{"formula": "α-cristobalite SiO2(101) with 4.9 single silanols per nm²", "case": "band of the O-H stretch of hydrogen-bonded OH bonded to Si (the higher in wavenumber of 2 such; one mode per cell) at the reacting site after the step Hf-O-H* + GaMe3 → Hf-O-GaMe2* + CH4 (earlier: HfCl4 binds at O-H and loses Cl as HCl, then H2O replaces the grafted group's Cl with OH, releasing HCl (three times)), 1.6 nm² cell", "xc": "r²SCAN+rVV10", "remark": "the product may have lower forms", "mean length of the stretching bonds [Å]": 0.979, "Cartesian force constant between the bond's two atoms (along the bond) [eV/Å²]": 41.4, "hydrogen-bond length from H to O [Å]": 1.87}
{"formula": "alpha-aluminum oxide", "sg": "R-3c", "case": "defect pair of C incorporated on the Al sublattice and a vacant O site, net spin 1 μB at charge +2 and 0 μB at charge +1", "xc": "HSE06 hybrid DFT", "remark": "one charge is never the lowest (negative U); a lower electronic state was found; one vibration describes it poorly; such barriers missed their lab check, and real ones can be far lower", "classical capture barrier from the configuration-coordinate curves (electron capture at charge +2) [eV]": 2.16, "Marcus capture barrier (electron capture at charge +2) [eV]": 0.57, "classical capture barrier from the configuration-coordinate curves (hole capture at charge +1) [eV]": 0.02, "Marcus capture barrier (hole capture at charge +1) [eV]": 0.00}
{"formula": "aqueous cleavage of the Ge-Ge bond of Ge(OH)-Ge at a corner of a ten-atom cage cut from germanium and capped with H, as on a (111) face (a cluster model of germanium) by HF", "case": "3 further explicit waters, etchant at 1 mol/L, associative path", "xc": "LC-ωPBE-D3(BJ)/SMD//B3LYP-D4", "remark": "this method missed its lab check", "Gibbs energy of the reactant complex relative to the separated reactants (25 °C) [kJ/mol]": 12.6, "Gibbs energy of the first transition state relative to the separated reactants (Ge-F forms, 25 °C) [kJ/mol]": 102.8, "Gibbs energy of the first intermediate relative to the separated reactants (adduct, 25 °C) [kJ/mol]": 99.9, "Gibbs energy of the second intermediate relative to the separated reactants (with the bond broken and a new group on the center, 25 °C) [kJ/mol]": 153.1, "Gibbs energy of the third transition state relative to the separated reactants (H transfer, 25 °C) [kJ/mol]": 146.6, "Gibbs energy of the product complex relative to the separated reactants (25 °C) [kJ/mol]": 16.9}
{"formula": "lone Bi ad-atom on W(110)", "xc": "r²SCAN+rVV10", "distance to the nearest W atom (at its lowest site) [Å]": 2.81, "height above the clean surface's outermost atom (at its lowest site) [Å]": 2.27, "Bader charge (at its lowest site) [e]": -0.20, "magnitude of its Hirshfeld spin moment (at its lowest site) [μB]": 0.00}
{"formula": "rhombohedral bismuth(III) selenide", "sg": "R-3m", "case": "Cl incorporated on the Se sublattice, on the 6c site with 3 Bi neighbours at a mean 2.85 Å", "xc": "r²SCAN+rVV10", "distance from the Cl atom to its nearest neighbour, Bi (charge +1) [Å]": 2.93, "displacement of the Cl atom from the lattice site (charge +1) [Å]": 0.13}
{"formula": "alpha-quartz germania", "sg": "P3121", "case": "Pt incorporated on the Ge sublattice, with the pure elements as reservoirs", "xc": "HSE06 hybrid DFT", "remark": "a hybrid suits this metal reservoir poorly; not checked against measurements", "formation energy with Fermi level in mid gap [eV]": 7.24, "most stable charge with Fermi level in mid gap [e]": 0.00, "formation energy with Fermi level at valence band top (charge +3) [eV]": 3.36, "formation energy with Fermi level at valence band top (charge +2) [eV]": 3.97, "formation energy with Fermi level at valence band top (charge +1) [eV]": 5.38, "formation energy with Fermi level at valence band top (charge 0) [eV]": 7.24}
{"formula": "wurtzite AlN", "sg": "P63mc", "case": "C on N's site next to Zn on Al's site, charge -1, spin 1/2, about C3v symmetry, nucleus: Zn with 3 N at 2.00 Å and 1 C at 2.12 Å, part of the defect, 2.12 Å from the atom with the most spin", "xc": "HSE06 hybrid DFT", "remark": "the isotropic part lacks core polarization", "principal ⁶⁷Zn hyperfine value (smallest in size) [MHz]": -4.07, "principal ⁶⁷Zn hyperfine value (middle in size) [MHz]": -4.07, "principal ⁶⁷Zn hyperfine value (largest in size) [MHz]": 38.7}
{"formula": "F-terminated Ge(100)-(2×1) (one F per dimer atom)", "case": "etch step F2(g) → F (on a further Ge and a further Ge) + F (on the site's neighbour Ge), with the surface's Ge-Ge parted (the first reaction of F2 near the Ge-Ge back bond of (*Ge)2(*GeF)GeF), 1.28 nm² cell", "xc": "r²SCAN+rVV10", "remark": "so low a frequency is only rough", "lower bound on the transition state's imaginary frequency [cm-1]": 122}
{"formula": "hafnon (hafnium orthosilicate)", "case": "defect pair of a vacant O site and a H interstitial defect, charge -3", "xc": "r2SCAN meta-GGA", "Bader charge of O (one atom 3.4 Å from the defect's centre) [e]": -1.50, "Bader charge of O (mean over 2 atoms 4.3 Å from the defect's centre) [e]": -1.48}
{"formula": "bare Si0.5Ge0.5(100)-p(2×2) with asymmetric dimers", "case": "one impact of a neutral 50 eV Ar atom, incident at 55° from the normal, on a line that passes 0.66 Å from Si 3.0 Å below the top and 1.91 Å from Si 1.8 Å below the top, slab at 0 K, depths below the host's highest atom, negative above it", "xc": "r²SCAN molecular dynamics", "remark": "one trajectory, not a mean", "gain in potential energy (at 0.8 fs) [eV]": -0.04, "gain in potential energy (at 5 fs) [eV]": -0.02, "gain in potential energy (at 9.2 fs) [eV]": 0.05, "gain in potential energy (at 13.4 fs) [eV]": 0.24, "gain in potential energy (at 17.6 fs) [eV]": 0.70, "gain in potential energy (at 21.8 fs) [eV]": 1.53}
{"formula": "surface reaction Ru(CO)5_ads → Ru(CO)4_ads + CO_ads on Ru(0001) with an O precoverage of 5.0 × 10¹⁴ atoms/cm²", "case": "1.59 nm² cell", "xc": "r²SCAN+rVV10//rev-vdW-DF2", "remark": "the same calculation in rev-vdW-DF2 missed its lab check on clean surfaces' barriers", "energy of the transition state relative to the gas-phase reactant [eV]": -4.34, "energy of the transition state less that on the clean surface, both relative to the gas [eV]": 0.89}
{"formula": "hexagonal lanthana", "sg": "P-3m1", "case": "defect pair of Si incorporated on the La sublattice and a H interstitial defect, charge 0", "xc": "r2SCAN meta-GGA", "Bader charge of O (one atom 0.7 Å from the defect's centre) [e]": -1.55, "Bader charge of La (one atom 2.0 Å from the defect's centre) [e]": 2.07, "Bader charge of O (one atom 2.5 Å from the defect's centre) [e]": -1.53, "Bader charge of La (mean over 2 atoms 2.5 Å from the defect's centre) [e]": 2.09, "Bader charge of O (mean over 2 atoms 2.8 Å from the defect's centre) [e]": -1.36, "Bader charge of O (mean over 2 atoms 3.3 Å from the defect's centre) [e]": -1.56}
{"formula": "the reaction SiH2I2* → SiHI2* + H* on Si-terminated tetragonal MoSi2(112) precovered with 4.0 PF3 per nm²", "case": "1.24 nm² cell", "xc": "harmonic transition-state theory on r²SCAN+rVV10//rev-vdW-DF2", "remark": "the same calculation in rev-vdW-DF2 missed its lab check on clean surfaces' barriers; the surface itself rearranges; the layer rearranges into a lower form than its reference; an adsorbed state may be short-lived; the layer has a lower arrangement that the search missed; the search may have missed a lower arrangement of the layer; only an estimate, as no saddle converged; may be too fast, as any rise to the separated fragments isn't counted", "log10 of the backward rate constant in s⁻¹ (300 °C, per site at unit coverages)": -7.0}
{"formula": "Zr atom dissolved interstitially in amorphous Ti38B25N37", "case": "relaxed from the largest voids, mean over sites", "xc": "PBEsol on r²SCAN geometries", "remark": "not checked against measurements; a learned potential made the glass", "solution energy (against bulk Zr) [eV]": -1.67}
{"formula": "reaction AlH2(Me-amd)* → AlH2* + Me-amd* on Al-terminated NiAl(100)", "case": "Me-amd: N,N'-dimethylacetamidinate", "xc": "rev-vdW-DF2", "remark": "the barrier may be far too high, as the path may not begin at the reactant's lowest pose", "Al-N distance in the transition state (breaking bond) [Å]": 2.71, "magnitude of the transition state's imaginary frequency (rigid slab) [cm-1]": 89, "net Bader charge on the adsorbate in the transition state [e]": -1.70, "zero-point correction to the forward barrier [eV]": 0.00}
{"formula": "Mg in place of one Ti atom 1.0 Å below the Si-terminated C49-TiSi2(021) surface", "case": "axes a < c < b, Mg relaxes off the site", "xc": "RPBE on rescaled rev-vdW-DF2 geometries", "remark": "the same calculation in rev-vdW-DF2 missed its lab check on pure metals; the real surface would probably be partly covered by its own adatoms", "substitution energy (Mg taken from solid Mg, Ti returned to solid Ti) [eV]": 1.62, "segregation energy (from the like site 4.5 Å deep, negative if this site is favored) [eV]": -1.19}
{"formula": "the reaction Rh(EtCp)(chd)* → Rh(chd)* + (EtCp)* on Rh(111) precovered with 5.7 NH per nm²", "case": "1.57 nm² cell, chd: 1,3-cyclohexadiene", "xc": "optB88-vdW//rev-vdW-DF2", "remark": "the same calculation in rev-vdW-DF2 missed its lab check on clean surfaces' barriers; the clean surface's value is doubtful; DFT didn't follow the whole path; it binds differently on the clean surface", "energy of the transition state less that on the clean surface, both relative to the gas [eV]": 1.79}
{"formula": "HfZrO4", "sg": "Pc", "case": "Si on Hf's site next to Ta on Hf's site, polar orthorhombic phase, Hf and Zr in alternate (001) planes, charge 0, spin 1/2, about C1 symmetry, nucleus: O with 1 Ta at 2.10 Å, 2 Zr at 2.15 to 2.20 Å and 1 Hf at 2.26 Å, 2.1 Å from the atom with the most spin", "xc": "HSE06 hybrid DFT", "remark": "this charge is never the stable one", "isotropic ¹⁷O hyperfine coupling a [MHz]": 1.27, "axial ¹⁷O hyperfine coupling b (A∥ = a + 2b) [MHz]": -3.84, "net spin on the atom (in its Voronoi cell) [electrons]": 0.043, "net p spin on the atom (in its PAW sphere) [electrons]": 0.007}
{"formula": "cubic BN (F-43m) doped with S on 6.25% of the N sites (5.3×10²¹ cm⁻³)", "case": "periodic array of neutral dopants, at the undoped r2SCAN lattice, no spin-orbit coupling", "xc": "HSE06 on r²SCAN geometries", "remark": "not checked against measurements", "shift on doping of the lowest level into which the conduction band edge splits [eV]": -0.757, "spectral weight of the lowest level into which the conduction band edge splits [%]": 32, "shift on doping of the second-lowest level into which the conduction band edge splits [eV]": -0.443, "spectral weight of the second-lowest level into which the conduction band edge splits [%]": 66}
{"formula": "MgAl2O4 spinel", "sg": "Fd-3m", "case": "interstitial P", "xc": "r²SCAN with HSE06 band edges", "remark": "a lower state may be missing; the guest may have taken a host atom's site; not converged with the cell's size; the host's gap may be too narrow", "transition level above valence band (-1/-3) [eV]": 5.67, "transition level below conduction band (-1/-3) [eV]": 1.51}
{"formula": "hydroxylated m-HfO2(-111) (2.3 terminal OH nm⁻², 2.3 bridging OH nm⁻²)", "case": "reaction O-H* + Mn(iPr-amd)2 → O-Mn(iPr-amd)* + HiPr-amd (first ligand exchange; iPr-amd = N,N'-diisopropylacetamidinato), 1.31 nm² cell", "xc": "rev-vdW-DF2//r²SCAN+rVV10", "remark": "r2SCAN+rVV10 missed its lab check on barriers; a barrierless path may exist", "overall barrier (largest rise from any state to a later one, desorption included) [eV]": 0.78}
{"formula": "reaction Mo(PF3)6(g) + 2/3 O3(g) → Mo(s) + 2 POF3(g) + 4 PF3(g)", "xc": "ωB97M-V with measured sublimation enthalpies", "remark": "this method missed its lab check", "reaction enthalpy at 298 K [eV]": -4.81}
{"formula": "β-Si3N4(0001) with 6.0 NH2 and 6.0 NH per nm²", "case": "reaction N-W(NtBu)2(NMe2)* + NH3 + NH3 → N-W(NtBu)2(NH2)* + HNMe2 + NH3 (co-reactant's ligand exchange; following N-H* + W(NtBu)2(NMe2)2 → N-W(NtBu)2(NMe2)* + HNMe2; the grafted W is bonded to one NH of the surface), 1.50 nm² cell", "xc": "transition-state theory on HSE06-D3(BJ)//r²SCAN+rVV10", "remark": "r2SCAN+rVV10 missed its lab check on barriers; a higher saddle may lie on the way", "log10 of the rate constant of crossing the barrier in s⁻¹ (from the adsorbed state, 100 °C)": -15.7, "log10 of the rate constant of crossing the barrier in s⁻¹ (from the adsorbed state, 200 °C)": -10.3, "log10 of the rate constant of crossing the barrier in s⁻¹ (from the adsorbed state, 300 °C)": -6.9, "log10 of the rate constant of crossing the barrier in s⁻¹ (from the adsorbed state, 400 °C)": -4.4}
{"formula": "the reaction Ir(EtCp)(cod)* → Ir(EtCp)* + cod* on Ir(211) precovered with 7.7 NH per nm²", "case": "1.82 nm² cell, cod: 1,5-cyclooctadiene", "xc": "harmonic transition-state theory on optB88-vdW//rev-vdW-DF2", "remark": "the same calculation in rev-vdW-DF2 missed its lab check on clean surfaces' barriers; an adsorbed state may be short-lived; the path may rise further; only an estimate, as no saddle converged; may be too fast, as any rise to the separated fragments isn't counted", "log10 of the forward rate constant in s⁻¹ (200 °C)": -10.4, "log10 of the forward rate constant in s⁻¹ (300 °C)": -6.3, "log10 of the forward rate constant in s⁻¹ (400 °C)": -3.4}